CsLiTlCl3 in P21/m by r²SCAN+rVV10 shifted to the HSE06 gap -> refractive index at long wavelengths 1.70, electronic permittivity 2.90, refractive index at 589 nm 1.74, birefringence at long wavelengths 0.029, birefringence at 589 nm 0.034, Abbe number 30
BrEuHO in C2/m, monoclinic by r²SCAN shifted to the HSE06 gap -> refractive index at long wavelengths 1.81, electronic permittivity 3.28, refractive index at 589 nm 1.88, birefringence at long wavelengths 0.010, birefringence at 589 nm 0.018, onset of direct absorption at 1 per μm 3.16 eV
AcKSeTe in R3m, rhombohedral by r²SCAN+rVV10 shifted to the HSE06 gap -> refractive index at long wavelengths 2.27, electronic permittivity 5.17, refractive index at 589 nm 2.44, birefringence at long wavelengths 0.107, birefringence at 589 nm 0.155, Abbe number 9.2
K$_2$S$_4$TbTm in P2/m, monoclinic by r²SCAN+rVV10 shifted to the HSE06 gap -> refractive index at long wavelengths 2.16, electronic permittivity 4.67, refractive index at 589 nm 2.26, birefringence at long wavelengths 0.102, birefringence at 589 nm 0.129, Abbe number 16
H$_2$K$_4$S in I4$_1$/amd, tetragonal by r²SCAN+rVV10 shifted to the HSE06 gap -> refractive index at long wavelengths 1.67, electronic permittivity 2.79, refractive index at 589 nm 1.73, birefringence at long wavelengths 0.033, birefringence at 589 nm 0.043, Abbe number 17
armstrongite (CaZrSi$_6$O$_{15}$·2H$_2$O) by r²SCAN shifted to the HSE06 gap -> refractive index at long wavelengths 1.54, electronic permittivity 2.38, refractive index at 589 nm 1.56, birefringence at long wavelengths 0.022, birefringence at 589 nm 0.023, Abbe number 67
AgO$_8$S$_2$Sb in R$\bar{3}$, rhombohedral by r²SCAN shifted to the HSE06 gap -> refractive index at long wavelengths 1.90, electronic permittivity 3.61, refractive index at 589 nm 1.94, birefringence at long wavelengths 0.022, birefringence at 589 nm 0.023, Abbe number 30
BiIn$_2$LaSe$_4$ in P2/m, monoclinic by r²SCAN+rVV10 shifted to the HSE06 gap -> refractive index at long wavelengths 3.77, electronic permittivity 14.2, refractive index at 589 nm 4.71, birefringence at long wavelengths 0.257, birefringence at 589 nm 0.190, onset of direct absorption at 1 per μm 1.02 eV
Ca$_3$HN$_3$Si in C2/c, monoclinic by r²SCAN shifted to the HSE06 gap -> refractive index at long wavelengths 2.12, electronic permittivity 4.50, refractive index at 589 nm 2.20, birefringence at long wavelengths 0.053, birefringence at 589 nm 0.063, Abbe number 18
Li$_4$N$_2$Ra in I4$_1$/amd, tetragonal by r²SCAN shifted to the HSE06 gap -> refractive index at long wavelengths 2.49, electronic permittivity 6.22, refractive index at 589 nm 2.79, birefringence at long wavelengths 0.237, birefringence at 589 nm 0.323, onset of direct absorption at 1 per μm 1.48 eV
C$_3$H$_{10}$NO$_5$P in P2$_1$/c, monoclinic by r²SCAN+rVV10 shifted to the HSE06 gap -> refractive index at long wavelengths 1.55, electronic permittivity 2.39, refractive index at 589 nm 1.56, birefringence at long wavelengths 0.055, birefringence at 589 nm 0.058, Abbe number 67
rock-salt BaS in Fm-3m by r²SCAN+rVV10 shifted to the HSE06 gap -> refractive index at long wavelengths 2.10, electronic permittivity 4.40, refractive index at 589 nm 2.19, Abbe number 14, onset of direct absorption at 1 per μm 3.25 eV, computed onset above band gap 0.13 eV; vs lab value: refractive index = 2.155 (B1, rock salt, at 589 nm), electronic permittivity = 4.64 (rock-salt)
ordered Li$_2$Se$_{0.5}$S$_{0.5}$ in I4$_1$/amd, tetragonal by r²SCAN shifted to the HSE06 gap -> refractive index at long wavelengths 1.98, electronic permittivity 3.93, refractive index at 589 nm 2.04, birefringence at long wavelengths 0.001, birefringence at 589 nm 0.001, Abbe number 24
Co$_3$O$_{14}$P$_4$ in P2$_1$/c, monoclinic by r²SCAN+U shifted to the HSE06 gap -> refractive index at long wavelengths 3.28, electronic permittivity 10.8, refractive index at 589 nm 1.78, birefringence at long wavelengths 2.493, birefringence at 589 nm 0.417, onset of direct absorption at 1 per μm 0.33 eV
half-Heusler RuSbTa by r²SCAN shifted to the HSE06 gap -> refractive index at long wavelengths 4.03, electronic permittivity 16.2, refractive index at 589 nm 4.90, onset of direct absorption at 1 per μm 2.60 eV, computed onset above band gap 1.29 eV, onset of direct absorption at 10 per μm 2.60 eV
Ba$_4$HgI$_5$ in Immm, orthorhombic by r²SCAN+rVV10 shifted to the HSE06 gap -> refractive index at long wavelengths 2.51, electronic permittivity 6.32, refractive index at 589 nm 2.00, birefringence at long wavelengths 0.165, birefringence at 589 nm 0.935, onset of direct absorption at 1 per μm 0.71 eV